Computed values

TiV4Mo3 (P4/mmm, No. 123), neutral vacancy on the Ti sublattice, 32-atom cell, from the pure elements by HSE06 (remark: doubtful: it includes the strain energy of another functional's geometry) => formation energy 2.93 eV
Hf2Pd9Bi (P4/mmm), neutral Hf-on-Pd antisite (site 2 of 4), 24-atom cell, from the pure elements by vdW-DF2 (remark: doubtful: it includes the strain energy of another functional's geometry) => formation energy 2.84 eV
In2Ga2SnO8 (C2/m, No. 12), neutral Sn-on-Ga antisite defect, 39-atom cell, from the pure elements by r2SCAN => formation energy 1.67 eV
ScCu2Zn10 (P-1, No. 2), neutral vacancy on the Cu sublattice, 26-atom cell, from the pure elements by MACE-MPA-0 (machine-learned potential) => formation energy 0.77 eV
ordered HfTa0.25Nb0.75N2 (Pm, No. 6), neutral Ta-on-Nb antisite defect (site 1 of 3), 32-atom cell, from the pure elements by MACE-MPA-0 (machine-learned potential) => formation energy 0.11 eV
Zr5P2S4 (R-3m, No. 166), neutral vacancy on the S sublattice (6-fold site), 33-atom cell, from the pure elements by HSE06+D3(BJ) (remark: doubtful: it includes the strain energy of another functional's geometry) => formation energy 5.45 eV
RuCoCu2Al6 (P3m1, No. 156), neutral vacancy on the Al sublattice (site 4 of 6), 40-atom cell, from the pure elements by AM05 (remark: doubtful: it includes the strain energy of another functional's geometry) => formation energy 3.14 eV
NbWCo6 (P-6m2), neutral C interstitial, 24-atom cell, from the pure elements by BEEF-vdW (remark: doubtful: it includes the strain energy of another functional's geometry) => formation energy 1.26 eV
ordered Sn1.5Si2.5Ge3C (P1, No. 1), neutral vacancy on the C sublattice (next to 4 Si), 32-atom cell, from the pure elements by PET-OMat-S (machine-learned potential) => formation energy -0.30 eV
Ga6N4PAs (P3m1, No. 156), neutral vacancy on the Ga sublattice (site 1 of 6), 36-atom cell, from the pure elements by PBEsol => formation energy 4.64 eV
ordered Ga0.125Al0.875P0.5As0.5 (P1, No. 1), neutral As-on-P antisite defect (site 3 of 4), 32-atom cell, from the pure elements by vdW-DF3-opt2 (remark: doubtful: it includes the strain energy of another functional's geometry) => formation energy 0.24 eV
Hf2TiNbSi8 (C222, No. 21), neutral Nb-on-Hf antisite defect, 36-atom cell, from the pure elements by rev-vdW-DF2 (remark: doubtful: it includes the strain energy of another functional's geometry) => formation energy 0.03 eV